Simulation summary

According to r2SCAN, BeHgSi2As4 (space group I-4, No. 82) has a G-modulus of 47 GPa and a Young's modulus E of 117 GPa.
According to r2SCAN, MgRuSn2 (space group Cmcm, No. 63) has a G-modulus of 47 GPa and a Young's modulus E of 121 GPa.